Crystal & Case & Method & Remark & Segregation energy from the ninth atomic layer to the third atomic layer (under a dimer row) (negative if favourable) [eV] & Segregation energy from the ninth atomic layer to the fourth atomic layer (between the dimer rows) (negative if favourable) [eV] \\
\hline
bare silicon (001) wafer surface, 2×1 reconstructed & neutral S atom on Si's site, lateral cell area of 2.36 nm² & rev-vdW-DF2//r2SCAN+rVV10 & r2SCAN+rVV10 missed its lab check; its electronic state is in doubt; the reference's carrier lies at the surface, so it depends on that one's depth & -0.99 & -0.25 \\